crystal	case	method	mean bond length from Sn to the ligand's phenolic O [Å]	hydrogen-bond number NHB (donor: solute, acceptor: outer waters)	hydrogen-bond number NHB (donor: outer waters, acceptor: solute)
[Sn(C₆H₄O₂)₂]²⁻(aq)	seesaw, singlet, ligand bound by 4 phenolic O; ligand, in any protonation state: catecholate	B3LYP-D4/C-PCM with 12 explicit outer waters	2.259	0.00	7